| formula | symmetry | system | functional | remark | result | observed |
|---|---|---|---|---|---|---|
| monoclinic PdZnP4 | Pc, #7 | point defect Au_Pd, 1 of 4 replaced | DFT-LDA | doubtful: it includes the strain energy of another functional's geometry | substitution energy 1.4 eV | - |
| tetragonal CdAlGaTe4 | I-4, #82 | - | MS2 | - | hole mass (harmonic mean over directions) 0.319 m_e; energy of mixing from CdAl2Te4 and CdGa2Te4 in the I-4 structure 1.983 meV/atom | - |
| orthorhombic Ga2AlNP2 | Imm2, #44 | neutral point defect P_i, 30 atoms per supercell, pure elements as reference | DFT-LDA | doubtful: it includes the strain energy of another functional's geometry | formation energy 0.3 eV | - |
| cubic Ag2O | Pn-3m | (111) surface, 8.2 Å film | GGA-PBEsol | - | ionization potential 5.1 eV | - |
| β-Ga2O3 | C2/m | (100) surface, 18.2 Å film | PBE0@PBE | - | ionization potential 8.8 eV | - |
| YScTa2O8 | P2 | - | GGA-PBEsol | doubtful | electron effective mass 1.73 m_e | - |
| hexagonal HfWN2(11-20) surface | P-6m2, #187 | d_slab = 7.3 Å | GGA-PBEsol | doubtful: it includes the strain energy of another functional's geometry | surface energy 2.8 J/m2 | - |
| rhombohedral Mg4CdS5(11-20) surface | R3m, #160 | d_slab = 4.1 Å | GGA-PBE | - | surface energy 0.4 J/m2 | - |
| alpha-cristobalite SiO2 | P43212 | (001) surface, 8.8 Å film | HSE06@PBE | - | calculated band gap 5.5 eV | bulk SiO2 (phase not stated): band gap 9.0 eV (300 K) |
| monoclinic Ge3SSeTe | Cm, #8 | with -1.5% equibiaxial strain applied parallel to (11-20) | GGA-PBEsol | - | calculated widest gap near the Fermi level 0.291 eV; calculated gap between filled and empty levels 0.291 eV | - |
| AgAl3 | Cmmm | Ga substituting for Al (next to 4 Ag and 8 Al), 1 in 24 | GGA-PBEsol | - | lattice constant a 5.642 Å; lattice constant b 8.012 Å; lattice constant c 2.885 Å; mean distance from the doped site to its 12 nearest neighbours 2.857 Å; change in volume per atom 0.074 % | - |
| Sn7Si | P-43m | neutral Si vacancy, 32-atom cell, Sn-rich | DFT-LDA | - | formation energy 1.0 eV | - |
| monoclinic GeC | Cm, #8 | point defect Al_Ge (site 5 of 5), 1 of 15 replaced | AM05 | doubtful: it includes the strain energy of another functional's geometry | substitution energy 0.3 eV | - |
| HfTi2N2O | I4mm | - | SevenNet-0 (machine-learned potential) | - | elastic constant C11 404.1 GPa; elastic constant C12 323.5 GPa; elastic constant C13 152.0 GPa; elastic constant C33 427.8 GPa; elastic constant C44 -8.21 GPa | - |
| tetragonal NiCuAl2 | P4/mmm, #123 | - | GGA-PBEsol | - | density of states within about 0.4 eV of the Fermi level 0.232 states/eV per atom | - |
| monoclinic In3GaTeSe3 | Cm, #8 | nanosheet, number of layers: 2 | HSE06@PBE | - | calculated band gap 1.6 eV | - |
| tetragonal WSi2 | - | neutral point defect N_i, supercell size: 27 atoms | GGA-PBE | - | density of states within about 0.4 eV of the Fermi level 0.155 states/eV per atom | - |
| Si2AsP | - | neutral point defect V_As (site 3 of 3) in a sheet, supercell size: 36 atoms | DFT-LDA | doubtful | net spin moment of the cell 0.000 μB; largest spin moment on one atom 0.000 μB | - |
| diamond cubic Si(111) surface | Fd-3m, #227 | slab thickness 9.4 Å, H-passivated | GGA-PBEsol | - | ionization potential 4.8 eV | - |
| ZnCdSeTe | Cm | - | GGA-PBEsol | - | mean distance from Cd to its 4 nearest neighbours 2.726 Å; mean distance from Zn to its 4 nearest neighbours 2.543 Å | - |
| tetragonal GaSnTe2 | P4/mmm, #123 | - | GGA-PBEsol | - | density of states within about 0.2 eV of the Fermi level 0.499 states/eV per atom; mean Fermi velocity 6.417 10⁵ m/s | - |
| WMoGe2Si2 | P4mm | Re substituting for W, 1 in 4 | LAK | - | density of states within about 0.4 eV of the Fermi level 0.145 states/eV per atom | - |
| CaCu5-type LaCu5 | P6/mmm | - | GGA-PBEsol | - | density of states within about 0.4 eV of the Fermi level 0.618 states/eV per atom | - |
| hexagonal TaMo3S6Te2 | P-6m2, #187 | - | PBE+D3(BJ) | - | density of states within about 0.4 eV of the Fermi level 0.231 states/eV per atom | - |